Computed values

CuCdZn2O4 in Pm
functional: PBEsol
mean distance from the Cu site to its 4 nearest neighbours: 1.945 Å